DFT results

Ba2HgGe [Fm-3m] was studied in PET-OMAD-S (machine-learned potential) (remark: without LO-TO splitting), where its highest optical phonon frequency at Γ equals 92 1/cm.
Ag2CdSnS2Se2 [Fmm2] was studied in DFT (PBEsol) (remark: without LO-TO splitting), where its highest optical phonon frequency at Γ equals 308 1/cm.
Within r2SCAN meta-GGA, BeHg4Se5 [I-4] (remark: without LO-TO splitting) is found to have a highest optical phonon frequency at Γ of 436 1/cm.
Within DFT (PBEsol), CoNi2AgAl4 [P4/mmm] (remark: without LO-TO splitting) is found to have a highest optical phonon frequency at Γ of 352 1/cm.
Within DFT (PBEsol), ordered CuIn0.5Ga0.5O2 [C2/m] (remark: without LO-TO splitting) is found to have a highest optical phonon frequency at Γ of 679 1/cm.
Within PBE0, Zn2GaNO2 [Cmc21] (remark: without LO-TO splitting) is found to have a highest optical phonon frequency at Γ of 731 1/cm.
CdIn2PbAs4 [I-42m] was studied in r2SCAN meta-GGA (remark: without LO-TO splitting), where its highest optical phonon frequency at Γ equals 217 1/cm.
CsAg2RhF6 [R-3] was studied in DFT (PBEsol) (remark: without LO-TO splitting), where its highest optical phonon frequency at Γ equals 499 1/cm.
Cd2Zn3S3Se2 [Imm2] (+3% biaxial strain in the (010) plane) was studied in DFT (PBEsol) (remark: without LO-TO splitting), where its highest optical phonon frequency at Γ equals 294 1/cm.
Rb2InBiCl6 [R3] was studied in DFT (PBEsol) (remark: without LO-TO splitting), where its highest optical phonon frequency at Γ equals 237 1/cm.
Within DFT (PBEsol), Ca5Ga [P4/mmm] (remark: without LO-TO splitting) is found to have a highest optical phonon frequency at Γ of 173 1/cm.
ZrAuF6 [P-1] was studied in rVV10 (remark: without LO-TO splitting), where its highest optical phonon frequency at Γ equals 580 1/cm.